First-principles data

Crystal; Space group; Case; Functional; Remark; Result
AlNi4Hf2Mg(10-10) slab; #164; 7.1 Å thin film; PBEsol; -; N(E) within ~0.2 eV of E_F 0.614 states/eV per atom
AlZnNi4Hf2(10-10) slab; #164; 10.5 Å thin film; HSE03; -; N(E) within ~0.2 eV of E_F 0.443 states/eV per atom
Ga2Ba3; #15; -; r2SCAN+SOC; -; N(E) within ~0.2 eV of E_F 0.549 states/eV per atom
TiHfN2(11-20) slab; #166; 7.7 Å thin film; r2SCAN; -; N(E) within ~0.2 eV of E_F 0.555 states/eV per atom
CeSi2; I41/amd; (110) surface, 7.1 Å film; r2SCAN; doubtful: the average over energy may be far from the value at the Fermi level itself, and can even change the other way; N(E) within ~0.2 eV of E_F 1.678 states/eV per atom
Y5Sc4In4; I4/m; (101) surface, 13.2 Å film; PBEsol; -; N(E) within ~0.2 eV of E_F 1.246 states/eV per atom
Al3CuCo2; #123; -; PBEsol; -; "N(E) within ~0.2 eV of E_F 0.399 states/eV per atom; shear modulus (VRH average) 100.5 GPa; Hill-averaged Young's modulus 251.7 GPa; stiffness matrix element C11 276.3 GPa; stiffness matrix element C12 118.3 GPa; stiffness matrix element C13 127.7 GPa"
PtRhGe2(010) slab; #31; 11.1 Å thin film; r2SCAN+rVV10; -; N(E) within ~0.2 eV of E_F 0.526 states/eV per atom